DFT results

Compound; Symmetry; Theory; Formation energy from the elements [eV/atom]
MnCo2Pt; Pmm2; PET-OMat-S (machine-learned potential); -0.08